Relaxed structures from a DFT study of Ag at the coincidence interface of Mo(110) with TiN(001)

They can include metastable forms and reference structures, such as a clean host or a free molecule. Learned potentials proposed many of the starting structures, and made any amorphous part.

A periodic cell (AgMo69N40Ti40), relaxed in r2SCAN with the first 32 atoms held:
150
Lattice="8.1857 0 0 1.819 10.29 0 0 0 22.2019" pbc="T T T"
N 4.09 0.006 18.455
N 6.087 2.063 18.514
N 3.911 8.24 18.514
N 8.182 0.006 18.633
Ti 6.169 0.065 18.627
Ti 4.034 2.012 18.583
Ti 6.021 4.099 18.626
Ti 3.978 6.204 18.626
Ti 5.964 8.291 18.583
Ti 3.829 10.238 18.627
N 2.019 2.012 18.674
Ti 8.172 2.114 18.725
N 4.009 4.093 18.707
N 8.087 4.115 18.713
Ti 1.993 4.153 18.685
N 1.911 6.188 18.713
N 5.989 6.21 18.707
Ti 8.005 6.15 18.685
Ti 1.826 8.189 18.725
N 7.979 8.291 18.674
Mo 4.085 3.926 20.912
Mo 5.914 6.377 20.912
Mo 2.296 1.406 21.02
Mo 7.702 8.897 21.02
Mo 7.676 1.219 21.227
Mo 5.025 1.287 21.184
Mo 6.89 3.856 21.203
Mo 3.109 6.447 21.203
Mo 4.973 9.016 21.184
Mo 2.322 9.084 21.227
Mo 1.296 3.853 21.275
Mo 8.702 6.45 21.275
Mo 4.09 0.01 1.065
Mo 3.175 2.608 1.115
Mo 5.879 2.586 1.1
Mo 4.998 5.154 1.094
Mo 4.115 7.728 1.101
Mo 6.819 7.702 1.113
Mo 1.369 0.05 1.157
Mo 0.456 2.559 1.172
Mo 2.301 5.15 1.153
Mo 7.694 5.162 1.15
Mo 9.539 7.753 1.171
Mo 8.627 10.26 1.16
Mo 2.285 1.299 3.348
Mo 4.99 1.303 3.355
Mo 7.715 1.298 3.368
Mo 1.353 3.871 3.364
Mo 4.093 3.874 3.356
Mo 6.804 3.868 3.356
Mo 3.186 6.442 3.354
Mo 5.901 6.445 3.351
Mo 8.634 6.449 3.368
Mo 2.278 9.015 3.369
Mo 4.999 9.018 3.356
Mo 7.708 9.024 3.352
Mo 1.363 0.026 5.574
Mo 4.087 0.014 5.57
Mo 6.795 0.014 5.584
Mo 0.458 2.583 5.574
Mo 3.179 2.59 5.594
Mo 5.902 2.586 5.568
Mo 2.277 5.166 5.577
Mo 4.993 5.163 5.594
Mo 7.715 5.159 5.569
Mo 4.095 7.722 5.565
Mo 6.804 7.731 5.597
Mo 9.534 7.743 5.564
Mo 2.279 9.072 7.711
Mo 2.289 1.32 7.806
Mo 7.724 1.266 7.804
Mo 5.022 1.354 7.847
Mo 1.328 3.846 7.806
Mo 4.082 3.908 7.818
Mo 6.878 3.859 7.763
Mo 3.11 6.418 7.768
Mo 5.893 6.429 7.816
Mo 8.627 6.444 7.767
Mo 4.951 8.982 7.83
Mo 7.699 9.009 7.814
Mo 3.626 10.202 9.944
Mo 6.326 0.216 9.951
Mo 8.388 2.402 10.01
Mo 7.757 5.665 10.017
Ag 1.6 7.836 9.952
Mo 6.193 8.255 10.03
Mo 3.737 2.001 10.052
Mo 5.723 3.987 10.06
Mo 2.248 4.423 10.115
Mo 4.286 6.224 10.082
Ti 8.183 0.001 12.132
Ti 6.095 2.046 12.131
Ti 1.999 2.071 12.142
Ti 5.916 10.281 12.067
N 6.154 0.002 12.163
N 4.032 2.041 12.215
N 8.153 2.072 12.192
Ti 4.002 4.125 12.223
Ti 8.105 4.113 12.188
Ti 1.899 6.198 12.24
N 3.966 6.206 12.229
Ti 6.018 6.163 12.196
N 8.051 6.161 12.2
Ti 3.911 8.244 12.168
N 5.979 8.241 12.208
Ti 8.02 8.217 12.162
N 3.848 10.288 12.167
N 1.966 4.138 12.268
N 6.042 4.088 12.251
N 1.862 8.228 12.266
N 4.094 0.001 14.25
Ti 6.145 0.006 14.278
N 8.186 0.006 14.292
Ti 4.043 2.046 14.301
N 1.998 2.06 14.321
N 6.095 2.057 14.287
Ti 8.143 2.063 14.303
N 8.095 4.12 14.348
Ti 3.963 6.191 14.33
N 6.004 6.178 14.347
Ti 8.043 6.171 14.349
N 3.913 8.239 14.291
Ti 5.963 8.246 14.302
N 8.001 8.234 14.312
Ti 3.86 10.288 14.288
Ti 1.963 4.122 14.353
N 4.001 4.119 14.359
Ti 6.044 4.106 14.351
N 1.911 6.173 14.355
Ti 1.86 8.24 14.366
Ti 4.09 0.007 16.441
N 6.141 0.005 16.449
N 2.042 0.007 16.453
Ti 8.184 0.006 16.482
Ti 1.989 2.054 16.514
N 4.044 2.059 16.453
Ti 6.103 2.054 16.46
N 8.142 2.059 16.486
N 1.951 4.117 16.529
Ti 3.995 4.114 16.531
N 6.05 4.121 16.497
Ti 8.1 4.11 16.508
Ti 1.901 6.186 16.503
N 3.954 6.176 16.497
Ti 6.008 6.183 16.529
N 8.048 6.18 16.527
N 1.858 8.241 16.515
Ti 3.898 8.246 16.453
N 5.957 8.239 16.453
Ti 8.011 8.245 16.503

A periodic cell (AgMo69N40Ti40), relaxed in r2SCAN with the first 32 atoms held:
150
Lattice="8.1857 0 0 1.819 10.29 0 0 0 22.2019" pbc="T T T"
N 4.09 0.006 18.455
N 6.087 2.063 18.514
N 3.911 8.24 18.514
N 8.182 0.006 18.633
Ti 6.169 0.065 18.627
Ti 4.034 2.012 18.583
Ti 6.021 4.099 18.626
Ti 3.978 6.204 18.626
Ti 5.964 8.291 18.583
Ti 3.829 10.238 18.627
N 2.019 2.012 18.674
Ti 8.172 2.114 18.725
N 4.009 4.093 18.707
N 8.087 4.115 18.713
Ti 1.993 4.153 18.685
N 1.911 6.188 18.713
N 5.989 6.21 18.707
Ti 8.005 6.15 18.685
Ti 1.826 8.189 18.725
N 7.979 8.291 18.674
Mo 4.085 3.926 20.912
Mo 5.914 6.377 20.912
Mo 2.296 1.406 21.02
Mo 7.702 8.897 21.02
Mo 7.676 1.219 21.227
Mo 5.025 1.287 21.184
Mo 6.89 3.856 21.203
Mo 3.109 6.447 21.203
Mo 4.973 9.016 21.184
Mo 2.322 9.084 21.227
Mo 1.296 3.853 21.275
Mo 8.702 6.45 21.275
Mo 4.095 0.011 1.067
Mo 3.179 2.611 1.114
Mo 5.881 2.586 1.1
Mo 5.004 5.156 1.095
Mo 4.121 7.728 1.099
Mo 6.823 7.703 1.114
Mo 1.372 0.051 1.161
Mo 0.461 2.561 1.175
Mo 2.308 5.154 1.152
Mo 7.699 5.162 1.154
Mo 9.542 7.754 1.175
Mo 8.633 10.262 1.159
Mo 2.299 1.298 3.351
Mo 5.002 1.307 3.353
Mo 7.719 1.307 3.364
Mo 1.365 3.871 3.368
Mo 4.103 3.874 3.354
Mo 6.812 3.879 3.358
Mo 3.197 6.442 3.358
Mo 5.906 6.454 3.358
Mo 8.645 6.451 3.36
Mo 2.291 9.02 3.368
Mo 5.011 9.018 3.358
Mo 7.716 9.023 3.359
Mo 1.366 0.035 5.57
Mo 4.097 0.014 5.587
Mo 6.818 0.021 5.581
Mo 0.469 2.591 5.56
Mo 3.198 2.6 5.597
Mo 5.911 2.592 5.576
Mo 2.29 5.171 5.569
Mo 5.009 5.169 5.604
Mo 7.727 5.166 5.572
Mo 6.832 7.724 5.601
Mo 9.547 7.738 5.572
Mo 4.115 7.75 5.583
Mo 2.305 1.315 7.786
Mo 7.744 1.29 7.797
Mo 1.35 3.845 7.783
Mo 4.097 3.898 7.844
Mo 6.9 3.907 7.766
Mo 3.128 6.434 7.777
Mo 5.899 6.404 7.846
Mo 8.681 6.482 7.788
Mo 4.946 9.043 7.758
Mo 7.748 9.003 7.797
Mo 2.277 9.056 7.791
Mo 5.052 1.366 7.857
Mo 6.478 0.173 9.909
Mo 3.737 2.03 10.042
Mo 8.37 2.415 10.002
Mo 1.753 7.869 10.001
Ag 6.154 8.266 10.016
Mo 3.51 10.257 9.965
Mo 5.758 4.046 10.09
Mo 2.188 4.472 10.108
Mo 7.891 5.725 10.051
Mo 4.172 6.151 10.111
Ti 6.084 2.046 12.124
Ti 1.992 2.076 12.139
N 3.841 10.275 12.136
Ti 5.906 10.281 12.093
N 7.957 10.283 12.111
Ti 9.988 10.284 12.115
N 4.026 2.039 12.203
N 8.14 2.074 12.192
Ti 3.994 4.113 12.23
Ti 8.088 4.117 12.201
Ti 1.893 6.187 12.218
Ti 6.007 6.175 12.244
N 8.028 6.166 12.214
N 1.85 8.222 12.189
Ti 3.916 8.227 12.174
Ti 7.988 8.224 12.166
N 1.956 4.134 12.272
N 6.034 4.092 12.251
N 3.958 6.186 12.262
N 5.96 8.232 12.276
N 4.087 0.002 14.243
Ti 6.136 0.004 14.265
N 8.179 0 14.285
Ti 4.035 2.044 14.299
N 1.991 2.056 14.317
N 6.088 2.052 14.28
Ti 8.138 2.06 14.306
Ti 6.037 4.1 14.341
Ti 3.956 6.184 14.346
Ti 8.035 6.176 14.343
Ti 1.853 8.234 14.3
N 3.898 8.236 14.295
N 8.003 8.234 14.312
Ti 3.855 10.288 14.261
Ti 1.953 4.117 14.36
N 3.994 4.115 14.365
N 8.086 4.118 14.354
N 1.902 6.175 14.357
N 5.996 6.17 14.363
Ti 5.953 8.24 14.358
N 2.036 0.006 16.446
Ti 4.086 0.006 16.439
N 6.139 0.004 16.443
Ti 8.18 0.005 16.485
Ti 6.099 2.049 16.457
Ti 1.985 2.053 16.51
N 4.041 2.059 16.451
N 8.138 2.056 16.484
N 1.947 4.117 16.53
Ti 3.991 4.112 16.534
N 6.047 4.118 16.498
Ti 8.097 4.107 16.513
Ti 1.895 6.187 16.511
N 3.948 6.176 16.501
Ti 6.005 6.181 16.528
N 8.047 6.179 16.526
N 1.855 8.241 16.486
Ti 3.894 8.247 16.457
N 5.955 8.239 16.472
Ti 8.011 8.247 16.506

A periodic cell (AgMo69N40Ti40), relaxed in r2SCAN with the first 32 atoms held:
150
Lattice="8.1857 0 0 1.819 10.29 0 0 0 22.2019" pbc="T T T"
N 4.09 0.006 18.455
N 6.087 2.063 18.514
N 3.911 8.24 18.514
N 8.182 0.006 18.633
Ti 6.169 0.065 18.627
Ti 4.034 2.012 18.583
Ti 6.021 4.099 18.626
Ti 3.978 6.204 18.626
Ti 5.964 8.291 18.583
Ti 3.829 10.238 18.627
N 2.019 2.012 18.674
Ti 8.172 2.114 18.725
N 4.009 4.093 18.707
N 8.087 4.115 18.713
Ti 1.993 4.153 18.685
N 1.911 6.188 18.713
N 5.989 6.21 18.707
Ti 8.005 6.15 18.685
Ti 1.826 8.189 18.725
N 7.979 8.291 18.674
Mo 4.085 3.926 20.912
Mo 5.914 6.377 20.912
Mo 2.296 1.406 21.02
Mo 7.702 8.897 21.02
Mo 7.676 1.219 21.227
Mo 5.025 1.287 21.184
Mo 6.89 3.856 21.203
Mo 3.109 6.447 21.203
Mo 4.973 9.016 21.184
Mo 2.322 9.084 21.227
Mo 1.296 3.853 21.275
Mo 8.702 6.45 21.275
Mo 4.092 0.003 1.068
Mo 3.178 2.6 1.113
Mo 5.883 2.576 1.1
Mo 5.002 5.146 1.098
Mo 4.12 7.721 1.098
Mo 6.822 7.693 1.111
Mo 1.37 0.042 1.161
Mo 0.46 2.548 1.172
Mo 2.305 5.14 1.152
Mo 7.697 5.153 1.153
Mo 9.542 7.745 1.174
Mo 8.63 10.251 1.159
Mo 2.291 1.283 3.352
Mo 4.997 1.289 3.355
Mo 7.719 1.286 3.376
Mo 1.365 3.857 3.362
Mo 4.105 3.856 3.356
Mo 6.818 3.858 3.358
Mo 3.192 6.428 3.358
Mo 5.904 6.43 3.35
Mo 8.639 6.435 3.362
Mo 2.285 9.002 3.367
Mo 5.011 8.997 3.354
Mo 7.716 9.011 3.356
Mo 4.098 0.005 5.574
Mo 0.466 2.564 5.565
Mo 3.191 2.577 5.594
Mo 5.904 2.562 5.59
Mo 2.28 5.143 5.566
Mo 5.008 5.142 5.594
Mo 7.726 5.139 5.577
Mo 4.102 7.713 5.569
Mo 6.817 7.703 5.588
Mo 9.548 7.717 5.567
Mo 3.196 10.282 5.584
Mo 8.635 10.278 5.591
Mo 7.718 8.961 7.749
Mo 2.293 1.28 7.785
Mo 7.763 1.262 7.787
Mo 4.997 1.358 7.827
Mo 1.358 3.828 7.798
Mo 4.106 3.883 7.822
Mo 6.902 3.862 7.787
Mo 3.12 6.419 7.765
Mo 5.912 6.386 7.837
Mo 8.67 6.466 7.8
Mo 4.984 8.943 7.835
Mo 2.292 9.022 7.793
Mo 8.412 2.486 9.947
Ag 6.324 0.193 9.983
Mo 3.671 2.095 10.032
Mo 1.689 7.828 9.984
Mo 6.225 8.226 10.023
Mo 3.704 10.145 9.974
Mo 5.734 4.059 10.092
Mo 2.199 4.526 10.079
Mo 7.786 5.828 10.097
Mo 4.269 6.295 10.07
Ti 4.087 0.004 12.106
Ti 8.169 0.017 12.138
Ti 1.981 2.083 12.131
N 8.134 2.076 12.131
Ti 3.903 8.253 12.139
N 2.023 0.009 12.177
N 4.022 2.051 12.174
Ti 6.088 2.059 12.17
Ti 3.988 4.143 12.214
Ti 8.093 4.119 12.192
Ti 1.894 6.2 12.186
Ti 6.002 6.181 12.208
N 1.843 8.239 12.163
Ti 8.001 8.232 12.157
N 5.967 8.251 12.205
N 6.14 0.012 12.257
N 6.032 4.104 12.252
N 1.953 4.15 12.262
N 3.958 6.209 12.255
N 8.034 6.168 12.268
Ti 2.035 0.005 14.281
N 4.082 0.01 14.253
Ti 6.137 0.009 14.345
N 8.184 0.01 14.281
N 1.992 2.067 14.313
Ti 4.037 2.056 14.285
N 6.088 2.068 14.286
Ti 8.138 2.069 14.287
Ti 6.034 4.116 14.343
N 8.087 4.124 14.349
Ti 3.953 6.195 14.348
Ti 1.852 8.245 14.289
N 3.902 8.246 14.287
N 7.998 8.238 14.322
Ti 5.957 8.254 14.302
Ti 1.955 4.131 14.363
N 3.994 4.125 14.356
N 1.903 6.186 14.352
N 5.997 6.184 14.359
Ti 8.038 6.176 14.359
N 2.038 0.009 16.447
Ti 4.088 0.009 16.439
N 6.139 0.008 16.471
Ti 8.182 0.009 16.483
Ti 1.985 2.059 16.508
N 4.038 2.066 16.453
Ti 6.1 2.057 16.454
N 8.141 2.062 16.483
N 1.947 4.121 16.528
Ti 3.991 4.119 16.527
N 6.046 4.126 16.496
Ti 8.098 4.111 16.506
Ti 1.896 6.191 16.515
N 3.948 6.182 16.498
Ti 6.005 6.188 16.536
N 8.047 6.184 16.53
N 1.857 8.244 16.484
Ti 3.893 8.249 16.457
N 5.953 8.242 16.455
Ti 8.011 8.249 16.509

A periodic cell (AgMo70N40Ti40), relaxed in r2SCAN with the first 32 atoms held:
151
Lattice="8.1857 0 0 1.819 10.29 0 0 0 22.2019" pbc="T T T"
N 4.09 0.006 18.455
N 6.087 2.063 18.514
N 3.911 8.24 18.514
N 8.182 0.006 18.633
Ti 6.169 0.065 18.627
Ti 4.034 2.012 18.583
Ti 6.021 4.099 18.626
Ti 3.978 6.204 18.626
Ti 5.964 8.291 18.583
Ti 3.829 10.238 18.627
N 2.019 2.012 18.674
Ti 8.172 2.114 18.725
N 4.009 4.093 18.707
N 8.087 4.115 18.713
Ti 1.993 4.153 18.685
N 1.911 6.188 18.713
N 5.989 6.21 18.707
Ti 8.005 6.15 18.685
Ti 1.826 8.189 18.725
N 7.979 8.291 18.674
Mo 4.085 3.926 20.912
Mo 5.914 6.377 20.912
Mo 2.296 1.406 21.02
Mo 7.702 8.897 21.02
Mo 7.676 1.219 21.227
Mo 5.025 1.287 21.184
Mo 6.89 3.856 21.203
Mo 3.109 6.447 21.203
Mo 4.973 9.016 21.184
Mo 2.322 9.084 21.227
Mo 1.296 3.853 21.275
Mo 8.702 6.45 21.275
Mo 1.367 0.048 1.149
Mo 4.088 0.008 1.054
Mo 3.175 2.607 1.103
Mo 5.878 2.583 1.09
Mo 2.301 5.149 1.147
Mo 4.998 5.152 1.082
Mo 7.693 5.157 1.148
Mo 4.116 7.723 1.091
Mo 6.819 7.698 1.104
Mo 8.626 10.257 1.149
Mo 0.459 2.555 1.164
Mo 9.535 7.75 1.163
Mo 2.292 1.29 3.336
Mo 4.991 1.297 3.334
Mo 7.711 1.297 3.347
Mo 1.359 3.866 3.349
Mo 4.096 3.867 3.338
Mo 6.811 3.872 3.336
Mo 3.181 6.434 3.336
Mo 5.896 6.441 3.339
Mo 8.633 6.441 3.349
Mo 2.281 9.011 3.347
Mo 4.999 9.009 3.334
Mo 7.7 9.018 3.336
Mo 1.355 0.012 5.545
Mo 6.816 0.006 5.545
Mo 0.476 2.578 5.545
Mo 5.91 2.592 5.536
Mo 4.08 7.714 5.536
Mo 9.512 7.73 5.544
Mo 4.086 0.009 5.579
Mo 3.181 2.59 5.564
Mo 2.269 5.153 5.559
Mo 4.994 5.153 5.575
Mo 7.72 5.155 5.558
Mo 6.808 7.717 5.563
Mo 5.131 1.481 7.695
Mo 4.857 8.826 7.691
Mo 2.286 1.276 7.771
Mo 7.744 1.281 7.757
Mo 1.359 3.799 7.79
Mo 4.118 3.914 7.831
Mo 6.929 3.92 7.765
Mo 3.062 6.387 7.765
Mo 5.873 6.394 7.832
Mo 8.63 6.509 7.79
Mo 2.246 9.028 7.756
Mo 7.705 9.032 7.772
Ag 4.084 0.003 9.559
Mo 1.452 0.072 9.97
Mo 8.332 2.393 10.009
Mo 3.513 2.518 9.999
Mo 6.496 7.782 9.991
Mo 1.668 7.908 10.006
Mo 8.54 10.234 9.969
Mo 5.835 4.132 10.117
Mo 2.065 4.538 10.146
Mo 7.937 5.758 10.144
Mo 4.16 6.17 10.116
N 2.024 0.008 12.115
N 6.154 0.006 12.116
N 4.007 2.075 12.146
Ti 6.07 2.063 12.11
Ti 3.927 8.241 12.107
N 5.99 8.229 12.144
Ti 4.089 0.006 12.154
Ti 8.181 0.007 12.231
Ti 1.964 2.088 12.195
N 8.12 2.087 12.216
N 1.877 8.217 12.216
Ti 8.032 8.216 12.195
Ti 3.986 4.14 12.272
N 6.028 4.104 12.267
Ti 8.083 4.107 12.3
N 1.939 4.154 12.308
N 8.059 6.15 12.307
Ti 1.914 6.198 12.299
N 3.97 6.2 12.266
Ti 6.012 6.164 12.27
Ti 2.041 0.001 14.269
N 4.089 0.006 14.253
Ti 6.136 0.012 14.267
N 8.182 0.007 14.33
N 1.993 2.062 14.338
Ti 4.033 2.058 14.307
N 6.083 2.061 14.285
Ti 8.131 2.068 14.332
Ti 1.866 8.236 14.333
N 3.914 8.242 14.285
Ti 5.963 8.245 14.306
N 8.004 8.241 14.338
Ti 1.952 4.126 14.398
N 3.995 4.124 14.382
Ti 6.037 4.107 14.363
N 8.086 4.122 14.397
N 1.911 6.181 14.397
Ti 3.96 6.196 14.364
N 6.002 6.179 14.381
Ti 8.044 6.177 14.396
N 2.038 0.005 16.45
Ti 4.088 0.007 16.43
N 6.14 0.008 16.449
Ti 8.182 0.006 16.485
Ti 1.991 2.05 16.517
N 4.042 2.061 16.457
Ti 6.096 2.051 16.468
N 8.139 2.059 16.502
N 1.949 4.118 16.549
Ti 3.994 4.113 16.538
N 6.047 4.122 16.508
Ti 8.095 4.109 16.522
Ti 1.902 6.194 16.522
N 3.951 6.181 16.507
Ti 6.004 6.19 16.538
N 8.048 6.186 16.549
N 1.858 8.244 16.502
N 5.955 8.242 16.457
Ti 3.901 8.252 16.468
Ti 8.006 8.253 16.517

A periodic cell (AgMo69N40Ti40), relaxed in r2SCAN with the first 32 atoms held:
150
Lattice="8.1857 0 0 1.819 10.29 0 0 0 22.2019" pbc="T T T"
N 4.09 0.006 18.455
N 6.087 2.063 18.514
N 3.911 8.24 18.514
N 8.182 0.006 18.633
Ti 6.169 0.065 18.627
Ti 4.034 2.012 18.583
Ti 6.021 4.099 18.626
Ti 3.978 6.204 18.626
Ti 5.964 8.291 18.583
Ti 3.829 10.238 18.627
N 2.019 2.012 18.674
Ti 8.172 2.114 18.725
N 4.009 4.093 18.707
N 8.087 4.115 18.713
Ti 1.993 4.153 18.685
N 1.911 6.188 18.713
N 5.989 6.21 18.707
Ti 8.005 6.15 18.685
Ti 1.826 8.189 18.725
N 7.979 8.291 18.674
Mo 4.085 3.926 20.912
Mo 5.914 6.377 20.912
Mo 2.296 1.406 21.02
Mo 7.702 8.897 21.02
Mo 7.676 1.219 21.227
Mo 5.025 1.287 21.184
Mo 6.89 3.856 21.203
Mo 3.109 6.447 21.203
Mo 4.973 9.016 21.184
Mo 2.322 9.084 21.227
Mo 1.296 3.853 21.275
Mo 8.702 6.45 21.275
Mo 4.088 0.016 1.067
Mo 3.175 2.614 1.111
Mo 5.877 2.59 1.099
Mo 4.998 5.16 1.096
Mo 7.693 5.168 1.15
Mo 4.116 7.731 1.097
Mo 6.819 7.707 1.113
Mo 1.367 0.056 1.162
Mo 0.455 2.564 1.173
Mo 2.3 5.157 1.154
Mo 9.539 7.76 1.17
Mo 8.626 10.267 1.157
Mo 2.283 1.308 3.354
Mo 4.987 1.311 3.355
Mo 7.709 1.311 3.369
Mo 1.353 3.88 3.36
Mo 4.095 3.882 3.354
Mo 6.805 3.886 3.361
Mo 3.182 6.457 3.358
Mo 5.895 6.46 3.353
Mo 8.63 6.46 3.365
Mo 2.277 9.029 3.364
Mo 4.997 9.027 3.356
Mo 7.708 9.032 3.356
Mo 1.358 0.035 5.59
Mo 4.087 0.029 5.568
Mo 6.806 0.029 5.589
Mo 3.172 2.609 5.588
Mo 5.893 2.604 5.577
Mo 8.637 2.598 5.567
Mo 2.271 5.173 5.557
Mo 4.993 5.181 5.597
Mo 7.71 5.18 5.572
Mo 4.089 7.749 5.574
Mo 6.788 7.747 5.598
Mo 9.53 7.759 5.566
Mo 8.656 6.52 7.712
Mo 2.281 1.332 7.79
Mo 7.719 1.292 7.808
Mo 5.027 1.357 7.834
Mo 1.313 3.858 7.777
Mo 4.063 3.924 7.799
Mo 6.851 3.868 7.772
Mo 3.076 6.443 7.764
Mo 4.961 9.029 7.85
Mo 7.699 9.024 7.794
Mo 2.264 9.072 7.813
Mo 5.881 6.449 7.861
Mo 6.405 0.144 9.959
Mo 8.387 2.393 10.015
Ag 7.836 5.626 9.99
Mo 1.667 7.893 9.965
Mo 6.25 8.217 9.982
Mo 3.591 10.145 9.971
Mo 3.767 1.987 10.05
Mo 5.615 3.916 10.058
Mo 2.304 4.374 10.093
Mo 4.204 6.226 10.083
Ti 6.106 2.049 12.125
Ti 3.919 8.22 12.115
Ti 1.824 10.28 12.098
Ti 5.926 10.259 12.055
N 4.038 2.021 12.22
Ti 2.003 2.067 12.152
N 8.157 2.07 12.193
Ti 4.005 4.115 12.208
N 6.049 4.094 12.222
Ti 6.048 6.139 12.216
Ti 1.901 6.177 12.203
N 1.862 8.215 12.183
N 5.986 8.218 12.18
Ti 8.018 8.206 12.167
N 3.858 10.272 12.168
N 7.978 10.286 12.163
N 1.969 4.13 12.257
Ti 8.104 4.125 12.253
N 3.982 6.184 12.257
N 8.054 6.158 12.354
N 5.916 10.28 14.243
Ti 6.147 0.002 14.274
Ti 4.045 2.032 14.303
Ti 8.15 2.048 14.305
N 2.002 2.051 14.319
N 6.099 2.051 14.285
Ti 6.045 4.101 14.341
Ti 3.963 6.184 14.343
Ti 1.866 8.228 14.309
N 3.916 8.229 14.278
Ti 5.965 8.235 14.293
N 8.01 8.232 14.322
N 1.823 10.284 14.281
Ti 3.866 10.276 14.269
Ti 1.966 4.119 14.354
N 4.005 4.11 14.355
N 8.098 4.104 14.357
N 1.918 6.171 14.358
N 6.005 6.169 14.355
Ti 8.052 6.172 14.42
N 2.043 0.001 16.444
Ti 4.092 0.003 16.442
N 6.143 0.003 16.444
Ti 0 0.001 16.487
Ti 1.992 2.047 16.508
Ti 6.103 2.049 16.458
N 4.046 2.056 16.452
N 8.144 2.052 16.487
N 1.954 4.112 16.53
Ti 3.997 4.11 16.535
N 6.05 4.117 16.498
Ti 8.102 4.104 16.505
Ti 1.904 6.186 16.514
N 3.954 6.175 16.498
Ti 6.005 6.181 16.533
N 1.862 8.239 16.49
Ti 3.901 8.246 16.456
N 5.958 8.237 16.451
Ti 8.014 8.243 16.503
N 8.052 6.178 16.557

A periodic cell (AgMo69N40Ti40), relaxed in r2SCAN with the first 32 atoms held:
150
Lattice="8.1857 0 0 1.819 10.29 0 0 0 22.2019" pbc="T T T"
N 4.09 0.006 18.455
N 6.087 2.063 18.514
N 3.911 8.24 18.514
N 8.182 0.006 18.633
Ti 6.169 0.065 18.627
Ti 4.034 2.012 18.583
Ti 6.021 4.099 18.626
Ti 3.978 6.204 18.626
Ti 5.964 8.291 18.583
Ti 3.829 10.238 18.627
N 2.019 2.012 18.674
Ti 8.172 2.114 18.725
N 4.009 4.093 18.707
N 8.087 4.115 18.713
Ti 1.993 4.153 18.685
N 1.911 6.188 18.713
N 5.989 6.21 18.707
Ti 8.005 6.15 18.685
Ti 1.826 8.189 18.725
N 7.979 8.291 18.674
Mo 4.085 3.926 20.912
Mo 5.914 6.377 20.912
Mo 2.296 1.406 21.02
Mo 7.702 8.897 21.02
Mo 7.676 1.219 21.227
Mo 5.025 1.287 21.184
Mo 6.89 3.856 21.203
Mo 3.109 6.447 21.203
Mo 4.973 9.016 21.184
Mo 2.322 9.084 21.227
Mo 1.296 3.853 21.275
Mo 8.702 6.45 21.275
Mo 5.884 2.545 1.102
Mo 3.179 2.566 1.113
Mo 5.003 5.114 1.097
Mo 4.123 7.686 1.097
Mo 6.824 7.66 1.109
Mo 5.913 10.259 1.066
Mo 1.371 0.005 1.165
Mo 0.46 2.515 1.171
Mo 2.31 5.107 1.152
Mo 7.7 5.12 1.153
Mo 9.544 7.708 1.175
Mo 8.631 10.216 1.158
Mo 2.301 1.213 3.348
Mo 5.004 1.217 3.356
Mo 7.719 1.223 3.365
Mo 1.371 3.788 3.368
Mo 4.111 3.789 3.357
Mo 6.819 3.793 3.357
Mo 3.194 6.365 3.351
Mo 5.913 6.365 3.358
Mo 8.645 6.37 3.362
Mo 2.291 8.941 3.368
Mo 5.019 8.931 3.357
Mo 7.719 8.94 3.354
Mo 0.481 2.455 5.554
Mo 3.206 2.471 5.589
Mo 5.919 2.474 5.588
Mo 2.3 5.039 5.564
Mo 5.003 5.049 5.593
Mo 7.728 5.026 5.58
Mo 1.358 7.613 5.571
Mo 4.108 7.615 5.571
Mo 6.832 7.607 5.61
Mo 3.189 10.188 5.566
Mo 5.924 10.185 5.578
Mo 8.636 10.177 5.598
Mo 6.916 3.723 7.71
Mo 7.728 1.14 7.789
Mo 2.292 1.155 7.782
Mo 1.38 3.679 7.794
Mo 4.098 3.756 7.826
Mo 3.159 6.266 7.768
Mo 5.946 6.291 7.842
Mo 8.737 6.308 7.764
Mo 4.951 8.825 7.788
Mo 2.282 8.912 7.79
Mo 5.007 1.128 7.866
Mo 7.724 8.83 7.861
Mo 3.608 2.115 9.92
Mo 6.422 0.117 9.975
Mo 8.418 2.303 9.973
Ag 5.832 4.149 10.049
Mo 2 4.666 10.037
Mo 3.598 10.134 9.973
Mo 7.742 6.301 10.109
Mo 4.138 6.578 10.088
Mo 1.686 7.91 10.065
Mo 6.098 8.343 10.119
Ti 4.072 0.1 12.097
Ti 8.165 0.066 12.121
N 4.013 2.143 12.121
Ti 6.069 2.142 12.104
Ti 1.979 2.15 12.114
N 2.016 0.069 12.173
N 6.132 0.09 12.163
N 8.127 2.148 12.155
N 1.933 4.206 12.224
Ti 3.983 4.196 12.19
Ti 8.054 4.198 12.192
Ti 1.889 6.238 12.227
N 3.947 6.249 12.246
N 1.834 8.29 12.216
Ti 3.885 8.308 12.187
N 5.938 8.332 12.244
Ti 7.983 8.308 12.205
N 6.014 4.184 12.321
Ti 5.974 6.222 12.265
N 8.016 6.239 12.269
Ti 2.023 0.057 14.287
N 4.076 0.063 14.251
Ti 6.128 0.066 14.28
N 8.168 0.059 14.289
N 1.982 2.114 14.301
Ti 4.026 2.109 14.284
N 6.077 2.108 14.263
Ti 8.124 2.114 14.273
Ti 1.938 4.167 14.34
N 3.977 4.165 14.342
N 8.08 4.165 14.343
Ti 3.943 6.224 14.346
Ti 1.839 8.29 14.317
N 3.893 8.284 14.312
Ti 5.945 8.304 14.313
N 7.986 8.287 14.341
Ti 6.03 4.157 14.39
N 1.892 6.228 14.363
N 5.985 6.229 14.372
Ti 8.026 6.22 14.36
N 2.032 0.032 16.448
Ti 4.08 0.033 16.438
N 6.133 0.029 16.445
N 4.035 2.083 16.446
Ti 8.178 0.033 16.487
Ti 1.981 2.08 16.509
Ti 6.095 2.075 16.458
N 8.134 2.083 16.479
N 1.942 4.141 16.52
Ti 3.982 4.134 16.531
N 6.04 4.143 16.514
Ti 8.094 4.13 16.51
Ti 1.893 6.211 16.514
N 3.942 6.201 16.501
Ti 5.996 6.208 16.532
N 8.041 6.205 16.532
N 1.851 8.266 16.494
Ti 3.887 8.272 16.462
N 5.948 8.266 16.46
Ti 8.006 8.272 16.508
